When Ge3SnS3Se (R3m) is calculated with DFT-PBEsol, the density is 5.057 g/cm³, the mean distance to the nearest neighbour is 2.648 Å, the lattice constant a is 3.868 Å, the lattice constant c is 38.92 Å and the mean distance from the Ge site to its 6 nearest neighbours is 2.734 Å.
We ran DFT-r2SCAN on TiCuSiP (P4/nmm) and found that its density is 5.193 g/cm³, its mean distance to the nearest neighbour is 2.461 Å, its lattice constant a is 3.469 Å, its lattice constant c is 9.059 Å and its mean distance from the Ti site to its 12 nearest neighbours is 2.770 Å.
We ran MACE-MPA-0 (machine-learned potential) on ordered ZnS0.5Se0.5 (I-42d) (+0.5% equibiaxial strain in (110)) (remark: without LO-TO splitting) and found that its highest zone-center phonon frequency is 283 cm-1.
We ran TM on CdGaAlSSe3 (P1) (-1% biaxial strain in the (001) plane) and found that its calculated smallest direct gap is 2.300 eV.
We ran PBEsol+DMFT on ordered TaW0.5Mo0.5 (F-43m) and found that its largest lasting moment of a d shell in the paramagnet is 0.000 μB, its largest instantaneous moment of a d shell is 1.737 μB and its mass enhancement of the quasiparticles is 1.019.
When Sr3As2P (P-62m) is calculated with r²SCAN+rVV10, the formation energy is -1.29 eV/atom.
When VInF3 (Pm-3m) (-2% equibiaxial strain in (111)) is calculated with PBE0, the net magnetic moment is 0.00 μB/atom.
When Cu2HgSiSe2S2 (Fmm2) is calculated with PBEsol+D3, the calculated band gap is 0.59 eV.
We ran M06 on Ca2ScO3Cl (P4/nmm) (on the lattice of Sr2ScO3Cl) and found that its calculated smallest direct gap is 6.184 eV.
We ran DFT-PBEsol on Cs2K2Mg4SbP3 (I4mm) and found that its lowest optical phonon at the zone centre (negative if imaginary) is 46.72 cm⁻¹, its mean electronic relative permittivity is 6.842 and its long-wavelength refractive index (mean over directions) is 2.616.
We ran B3LYP on B7P3As2Sb2 (R3m) and found that its calculated band gap is 1.47 eV.
We ran DD-RSH-CAM on In5AlP4As2 (P3m1) (+0.8% equibiaxial strain in (0001)) and found that its calculated smallest direct gap is 1.228 eV.